compound, symmetry, functional, remark, ΔE_mix vs. Fmmm Pd5Ag3 and Fmmm Ni5Ag3 [meV per atom]
Ni3Pd2Ag3, "C2, #5", r2SCAN, doubtful: it includes the strain energy of another functional's geometry, 16.49